Computed values

| Formula | System | Functional | Remark | Result |
|---|---|---|---|---|
| 5-layer stack of WSe2 in AbA CaC AcA BaB AbA stacking | stacking written from the bottom layer up, anion sites capitalized | r2SCAN+rVV10 | not checked against measurements | valence band maximum relative to the vacuum above (at Γ) -5.027 eV; share of the valence band maximum on layer 1 from the bottom 10 %; share of the valence band maximum on layer 2 from the bottom 35 %; share of the valence band maximum on layer 3 from the bottom 36 %; share of the valence band maximum on layer 4 from the bottom 15 %; share of the valence band maximum on layer 5 from the bottom 2 % |
| parallel heterobilayer of SnS$_{2}$ on ZrS$_{2}$ with AbC BcA stacking | site order bottom to top, uppercase = anion, coherently strained layers | HSE06 on r2SCAN+rVV10 geometries | not checked against measurements | valence band maximum relative to the vacuum above (at Γ) -7.127 eV; share of the valence band maximum on layer 1 from the bottom 99 %; share of the valence band maximum on layer 2 from the bottom 1 %; conduction band minimum relative to the vacuum above (at M) -5.209 eV; share of the conduction band minimum on layer 1 from the bottom 80 %; share of the conduction band minimum on layer 2 from the bottom 20 % |
| monolayer of SnS$_{2}$ stacked on an identically oriented HfS$_{2}$ monolayer in the AbC AbC arrangement | site order bottom to top, uppercase = anion, coherently strained layers | LDA | not checked against measurements | valence band maximum relative to the vacuum above -6.526 eV; conduction band minimum relative to the vacuum above -5.581 eV |
| 5-layer stack of WS2 in AbA BaB CbC BcB CbC stacking | stacking written from the bottom layer up, anion sites capitalized | rev-vdW-DF2 | not checked against measurements | valence band maximum relative to the vacuum above -5.342 eV; conduction band minimum relative to the vacuum above -4.289 eV |
| 5-layer stack of MoS2 in AbA BcB CbC BcB CbC stacking | stacking written from the bottom layer up, anion sites capitalized | optB86b-vdW | not checked against measurements | valence band maximum relative to the vacuum above -5.524 eV; conduction band minimum relative to the vacuum above -4.548 eV |
| 3-layer stack of α-In2Se3 (fourfold side down) in AbBcA BcCaB CaAbC stacking | stacking written from the bottom layer up, anion sites capitalized | LDA | not checked against measurements; rough, as the gap is nearly or fully closed | valence band maximum relative to the vacuum above -6.486 eV; conduction band minimum relative to the vacuum above -6.565 eV |
| a parallel bilayer of InSe in AbbA BccB stacking | at -4% biaxial strain, sites lettered from the bottom, anions in capitals | optB86b-vdW | not checked against measurements | valence band maximum relative to the vacuum above -6.042 eV; conduction band minimum relative to the vacuum above -4.403 eV |
| rhombohedral-stacked MoSe$_{2}$ bilayer in the AbA BcB configuration | compressed along the stacking direction at 1 GPa, stacking written bottom first, anions in caps | optB86b-vdW | not checked against measurements | valence band maximum relative to the vacuum above -5.259 eV; conduction band minimum relative to the vacuum above -4.151 eV |
| an antiparallel bilayer of HfS2 on ZrS2 in AbC AcB stacking | sites lettered from the bottom, anions in capitals, strained to a common lattice | LDA | not checked against measurements | valence band maximum relative to the vacuum above -6.357 eV; conduction band minimum relative to the vacuum above -5.504 eV |
| stack of MoSe2, WSe2 and WSe2 (bottom to top) in AbA CaC BcB stacking | site order bottom to top, uppercase = anion, coherently strained layers | rev-vdW-DF2 | not checked against measurements | valence band maximum relative to the vacuum above -5.094 eV; conduction band minimum relative to the vacuum above -3.983 eV |
| monolayer WSe$_{2}$ capped with one WSSe layer (S-W-Se, Se facing up) in AbA BaB stacking order | site order bottom to top, uppercase = anion, coherently strained layers | HSE06 on r2SCAN+rVV10 geometries | not checked against measurements | valence band maximum relative to the vacuum above (at K) -4.752 eV; share of the valence band maximum on layer 1 from the bottom 100 %; share of the valence band maximum on layer 2 from the bottom 0.00 %; conduction band minimum relative to the vacuum above (at K) -3.451 eV; share of the conduction band minimum on layer 1 from the bottom 0.00 %; share of the conduction band minimum on layer 2 from the bottom 100 % |
| SnSe$_{2}$ monolayer supported on a polar α-In$_{2}$Se$_{3}$-like Ga$_{2}$Se$_{3}$ monolayer | 1×1 on 1×1 supercell, polar layer strained to match, polarization pointing away from SnSe$_{2}$, which sits on the sixfold-coordinated side | rev-vdW-DF2 with spin-orbit coupling | not checked against measurements | valence band maximum relative to the vacuum above (at Γ) -6.098 eV; share of the valence band maximum on layer 1 from the bottom 4 %; share of the valence band maximum on layer 2 from the bottom 96 %; conduction band minimum relative to the vacuum above (at 0.96 of the way from Γ to M) -5.419 eV; share of the conduction band minimum on layer 1 from the bottom 18 %; share of the conduction band minimum on layer 2 from the bottom 82 % |
| a bilayer of α-In2Se3-type Ga2S3 (fourfold side down) in AbBcA BcCaB stacking | sites lettered from the bottom, anions in capitals | optB86b-vdW | not checked against measurements | valence band maximum relative to the vacuum above -6.926 eV; conduction band minimum relative to the vacuum above -6.552 eV |
| an SnS-type monolayer of GeS | at +1% biaxial strain, relaxed from a polar start | GGA-PBEsol | not checked against measurements | valence band maximum relative to the vacuum above -4.759 eV; conduction band minimum relative to the vacuum above -3.350 eV |
| Janus S–Mo–Te monolayer (H-MoSTe) placed S face down on single-layer WSe$_{2}$ with the AbA CbC stacking pattern | site order bottom to top, uppercase = anion, coherently strained layers | rev-vdW-DF2 with spin-orbit coupling | not checked against measurements | valence band maximum relative to the vacuum above (at K) -3.808 eV; share of the valence band maximum on layer 1 from the bottom 99 %; share of the valence band maximum on layer 2 from the bottom 1 %; conduction band minimum relative to the vacuum above (at 0.56 of the way from Γ to K) -3.527 eV; share of the conduction band minimum on layer 1 from the bottom 2 %; share of the conduction band minimum on layer 2 from the bottom 98 % |
| bilayer heterostructure of H-MoSTe atop MoSe$_{2}$ (stacking sequence AbA BaB, Te-Mo-S with Te at the interface) | site order bottom to top, uppercase = anion, coherently strained layers | rev-vdW-DF2 | not checked against measurements | valence band maximum relative to the vacuum above -6.162 eV; conduction band minimum relative to the vacuum above -5.422 eV |
| ML GeSe (structure type: SnS) | -2% uniaxial zigzag strain, no in-plane Poisson relaxation, optimization started from the polar phase | GGA-PBEsol | not checked against measurements | valence band maximum relative to the vacuum above -4.071 eV; conduction band minimum relative to the vacuum above -3.500 eV |
| monolayer MoSe$_{2}$ capped with one WSSe layer (S-W-Se, Se facing up) in AbA BaB stacking order | site order bottom to top, uppercase = anion, coherently strained layers | rev-vdW-DF2 with spin-orbit coupling | not checked against measurements | valence band maximum relative to the vacuum above (at K) -4.739 eV; share of the valence band maximum on layer 1 from the bottom 100 %; share of the valence band maximum on layer 2 from the bottom 0.00 %; conduction band minimum relative to the vacuum above (at K) -3.722 eV; share of the conduction band minimum on layer 1 from the bottom 0.00 %; share of the conduction band minimum on layer 2 from the bottom 100 % |
| monolayer H-MoTe2 on a polar monolayer of CuInP2S6 | √3×√3 on 1×1 cells, rotated by 30°, the polar layer strained to fit, the polar layer's dipole towards H-MoTe2, which lies on its side with the Cu | optB86b-vdW | not checked against measurements | valence band maximum relative to the vacuum above -5.044 eV; conduction band minimum relative to the vacuum above -4.079 eV |
| ML SnTe (structure type: SnS) | biaxial strain: -2%, starting geometry for relaxation: polar | GGA-PBEsol | not checked against measurements; it has no polar well | valence band maximum relative to the vacuum above -3.718 eV; conduction band minimum relative to the vacuum above -3.303 eV |
| 5-layer stack of BN in Ab Ca Ab Ba Ab stacking | stacking written from the bottom layer up, anion sites capitalized | rev-vdW-DF2 with spin-orbit coupling | not checked against measurements | valence band maximum relative to the vacuum above (at 0.98 of the way from Γ to K) -5.947 eV; share of the valence band maximum on layer 1 from the bottom 5 %; share of the valence band maximum on layer 2 from the bottom 93 %; share of the valence band maximum on layer 3 from the bottom 2 %; share of the valence band maximum on layer 4 from the bottom 0.00 %; share of the valence band maximum on layer 5 from the bottom 0.00 % |
| an antiparallel bilayer of HfS2 on GaS in AbbA BaC stacking | sites lettered from the bottom, anions in capitals, strained to a common lattice | optB86b-vdW | not checked against measurements | valence band maximum relative to the vacuum above -6.298 eV; conduction band minimum relative to the vacuum above -5.322 eV |
| an antiparallel bilayer of SnS2 in AbC AcB stacking | under a vertical pressure of 2 GPa, sites lettered from the bottom, anions in capitals | r2SCAN+rVV10 | not checked against measurements | valence band maximum relative to the vacuum above (at 0.45 of the way from Γ to K) -7.028 eV; share of the valence band maximum on layer 1 from the bottom 49 %; share of the valence band maximum on layer 2 from the bottom 51 %; conduction band minimum relative to the vacuum above (at M) -5.243 eV; share of the conduction band minimum on layer 1 from the bottom 33 %; share of the conduction band minimum on layer 2 from the bottom 67 % |
| a bilayer of PtSSe (S-Pt-Se from the bottom) on H-MoTe2 in AbA CbA stacking | sites lettered from the bottom, anions in capitals, strained to a common lattice | r2SCAN+rVV10 | not checked against measurements | valence band maximum relative to the vacuum above (at K) -4.783 eV; share of the valence band maximum on layer 1 from the bottom 98 %; share of the valence band maximum on layer 2 from the bottom 2 %; conduction band minimum relative to the vacuum above (at 0.77 of the way from Γ to K) -4.173 eV; share of the conduction band minimum on layer 1 from the bottom 8 %; share of the conduction band minimum on layer 2 from the bottom 92 % |